When the reaction Hf-O + H2 → Hf-H + H-O of one molecule with one Hf-O bond in Hf<sub>2</sub>Si<sub>2</sub>O<sub>5</sub>N<sub>2</sub> (amorphous) (at one 2.11 Å bond picked as typical, with the attacked Hf bonded to 4 O and 2 N, and the leaving O to 1 Si and 2 Hf at angles of 97° and 100° to the bond, with the molecule beside it, before it reacts) is calculated with r2SCAN+rVV10 (remark: a learned potential made the glass; other bonds change too), the distance between the attacked Hf and the leaving O is 2.12 Å, the distance from the molecule-derived attacking H to the attacked Hf site is 3.69 Å, the H···H distance (attacking atom of the molecule to transferred atom) is 0.76 Å and the O(leaving)–H(transferred) distance is 3.61 Å.
We ran r2SCAN+rVV10 on the reaction Hf-O + H2S → Hf-SH + H-O of one molecule with one Hf-O bond in amorphous HfO2 (at one 2.28 Å bond picked as typical, with the attacked Hf bonded to 8 O, and the leaving O to 4 Hf at angles of 90°, 97° and 100° to the bond, in the product) (remark: a learned potential made the glass; other bonds change too; the molecule falls apart with no barrier) and found that its distance between the attacked Hf and the leaving O is 2.85 Å, its Hf–S distance (attacked atom to the molecule's S) is 2.55 Å, its internuclear distance r from the transferred H to the S of the attacking molecule is 3.37 Å and its O(leaving)–H(transferred) distance is 1.05 Å.